Simulation summary

Compound	Symmetry	Theory	Result
orthorhombic BaNdCuSe₃	Cmcm	DFT (PBE)	mean atomic volume 27.5 Å3/atom
rhombohedral HgHf(BO₃)₂	R-3	DD-r2SCANH with spin-orbit coupling	calculated energy band gap 5.15 eV
cubic TlBiSe₂	Fd-3m	r2SCAN+rVV10	ΔE_f -0.49 eV atom⁻¹
monoclinic Cr₂OF₃	C2/c	r2SCAN+U	mean atomic volume 11.6 Å3/atom
rhombohedral Ni₂O₃	R-3c	r2SCAN meta-GGA	maximum local magnetic moment 1.47 μB; magnetization 1.02 T
monoclinic PdTeBr₈	C2/m	r2SCAN+rVV10	magnetic moment 0.00 μB per atom
trigonal BaMg₂MnH₈	P-3m1	r2SCAN meta-GGA	magnetic moment 0.00 μB per atom
SrNi2P2	I4/mmm	r2SCAN+rVV10	magnetic moment 0.00 μB per atom
Cu2N2ICl	Pmn21	r2SCAN meta-GGA	magnetic moment 0.00 μB per atom
NiCrO3	R3c	r2SCAN+U	mean atomic volume 9.4 Å3/atom
tetragonal LaMgIrSi₂	P4/nmm	DFT (PBE)	mass density 6.83 g/cm³; decomposition energy (negative if stable) -24 meV/atom; cohesive energy 5.22 eV atom⁻¹; N(E_F) 0.41 per eV per atom
TiPdSi	P-62m	r2SCAN meta-GGA	mean atomic volume 14.8 Å3/atom